First-principles data

Within r2SCAN+rVV10, one Kr atom in Al₂SiO₅ with an amorphous structure (static, min.-energy site, 1 cell, d(center–nearest atom) = 2.47 Å in pristine glass, min. contact d(Kr···O) = 2.85 Å) (remark: a learned potential made the glass; bonds of the glass change; counted from a lower form of the glass) is found to have an atoms-in-molecules (AIM) charge on krypton of 0.01 e, a greatest distance moved by any atom of the glass of 0.67 angstrom and a glass strain energy of 0.42 eV.